compound  space group  case  method  remark  surface energy [J/m2]
(10-10)-oriented MnPdTe2 surface  P-3m1  d_slab = 14.3 Å  PBEsol  -  0.55
(111)-oriented Al3Ni surface  Pm-3m  d_slab = 8.9 Å  PBE  -  0.66
(100)-oriented rhodium ditelluride surface  Pnnm  d_slab = 8.1 Å  PBEsol  -  1.03
(100)-oriented perovskite barium zirconium trisulfide surface  Pnma  d_slab = 3.5 Å  PET-OMat-S (machine-learned potential)  -  0.77
Cd5S3Se2  Cm  (010) surface, 6.4 Å film  PBE  -  0.34
(100)-oriented Li3Cl2I surface  I4/mmm  d_slab = 9.7 Å  PBEsol  doubtful: the cell's symmetry or starting geometry may have kept it from a lower structure  0.22
GaAlAs2  Cm  (010) surface, 4.0 Å film  LDA  doubtful: it includes the strain energy of another functional's geometry  0.71
(100)-oriented Mo2SiGe surface  P2_1  d_slab = 4.9 Å  PBE  -  1.80